Calculations on VO (vanadium monoxide) [Pmmn, no. 59] (start: r²SCAN) with DFT (r2SCAN) yield a starting DFT (r2SCAN) gap for G0W0 of 1.55 eV.
With DFT (r2SCAN), we obtain for rhombohedral bismuth ferrite (start: r²SCAN) a starting DFT (r2SCAN) gap for G0W0 of 1.92 eV.
Calculations on NiGeO3 [R-3, no. 148] (start: r²SCAN) with DFT (r2SCAN) yield a starting DFT (r2SCAN) gap for G0W0 of 2.89 eV.
Calculations on O'3-sodium nickel oxide (start: r²SCAN) with DFT (r2SCAN) yield a starting DFT (r2SCAN) gap for G0W0 of 0.49 eV.